Crystal  Case  Theory  Remark  Result
RuCp2 adsorbed on Mo(110), with half a layer of O in threefold hollows (2×1)  coverage 0.89 per nm², intact  r²SCAN+rVV10  -  net Bader charge on the adsorbate 0.09 e; work function change on adsorption -0.80 eV
SiF3CH3 adsorbed on the silicon-terminated (112) face of tetragonal MoSi2 already covered with 14.5 fluorine atoms per square nanometer  1.24 nm² cell  rev-vdW-DF2  the surface itself rearranges; the layer rearranges into a lower form than its reference; an adsorbed state may be short-lived; may include a further rebuilding of the surface  net Bader charge on the adsorbate 0.01 e; work function change on adsorption -0.33 eV; highest harmonic wavenumber of the adsorbate 3045 cm-1
SiH2(NHtBu)2 adsorbed on hydroxylated monoclinic ZrO2(-111), with 4.5 bridging OH per nm²  coverage 0.75 per nm², intact  r²SCAN+rVV10  a bond of the surface opens  net Bader charge on the adsorbate 0.21 e; vacuum level shift on adsorption -0.31 eV
NH3/Ir(111), clean surface  coverage 0.98 per nm², intact  r²SCAN+rVV10  -  net Bader charge on the adsorbate 0.22 e; work function change on adsorption -1.04 eV
CF adsorbed on amorphous HfO2 with 6.7 OH per nm²  coverage 0.84 per nm², intact  r²SCAN+rVV10  one small patch, and a learned potential made the glass; at best metastable, as a reacted form is lower in r2SCAN+rVV10; a bond of the surface opens  net Bader charge on the adsorbate -0.03 e; vacuum level shift on adsorption 0.29 eV; magnitude of the adsorbate's Hirshfeld spin moment 0.54 μB
AlCl2/W(110) adsorption system  -  rev-vdW-DF2  a pose with a barely broken bond is lower; some starts fell apart, so it may be short-lived  net Bader charge on the adsorbate -0.11 e; work function change on adsorption (one adsorbate per 1.14 nm²) -0.19 eV; highest harmonic wavenumber of the adsorbate 387 cm-1
N2H4 on Si(111) whose top Si atoms each carry one CH3  coverage 0.87 per nm², intact  r²SCAN+rVV10  -  net Bader charge on the adsorbate 0.00 e; vacuum level shift on adsorption -0.08 eV
B* on Ru(0001)  -  rev-vdW-DF2  -  net Bader charge on the adsorbate 0.01 e; work function change on adsorption (one adsorbate per 1.02 nm²) 0.08 eV; highest harmonic wavenumber of the adsorbate 554 cm-1
EtOH adsorbed on hydroxylated wurtzite ZnO(0001), with 5.6 bridging OH per nm²  coverage 0.92 per nm², intact  r²SCAN+rVV10  the slab has an unscreened polarization field; at best metastable, as a reacted form is lower in r2SCAN+rVV10; a bond of the surface opens  net Bader charge on the adsorbate -0.02 e; vacuum level shift on adsorption 0.85 eV
trifluoroacetylacetone (enol) adsorbed on bare RuAl(110)  coverage 1.00 per nm², intact  r²SCAN+rVV10  -  net Bader charge on the adsorbate -1.22 e; work function change on adsorption -0.13 eV
COH(ads) on Ti5Si3(0001) with Si/Ti termination  -  rev-vdW-DF2  the program warned about an electronic state  net Bader charge on the adsorbate -1.13 e; work function change on adsorption (one adsorbate per 1.44 nm²) -0.16 eV; highest harmonic wavenumber of the adsorbate 3496 cm-1
SiCl2CH3 adsorbed on Si-terminated MnP-type RhSi(011) (axes b < a < c)  -  rev-vdW-DF2  some starts fell apart, so it may be short-lived  net Bader charge on the adsorbate -0.11 e; work function change on adsorption (one adsorbate per 1.58 nm²) -0.09 eV; highest harmonic wavenumber of the adsorbate 3033 cm-1
SF6 adsorbed on amorphous SiO2 with 4.1 OH per nm²  coverage 0.69 per nm², intact  r²SCAN+rVV10  one small patch, and a learned potential made the glass; the surface is metastable, as it has a lower form  net Bader charge on the adsorbate -0.02 e; vacuum level shift on adsorption -0.05 eV
BMe3 adsorbed on bare α-Al2O3(0001)  coverage 0.73 per nm², intact  r²SCAN+rVV10  -  net Bader charge on the adsorbate -0.05 e; vacuum level shift on adsorption -0.19 eV
NiCp2 adsorbed on Ni-terminated δ-Ni2Si(100) (axes b < a < c) precovered with 6.4 CH3 per nm²  1.57 nm² cell  rev-vdW-DF2  -  net Bader charge on the adsorbate 0.00 e; work function change on adsorption -0.32 eV; highest harmonic wavenumber of the adsorbate 3159 cm-1
Hf(NMe2)4 adsorbed on bare GaN(10-10)  coverage 0.55 per nm², intact  r²SCAN+rVV10  -  net Bader charge on the adsorbate 0.16 e; vacuum level shift on adsorption -0.89 eV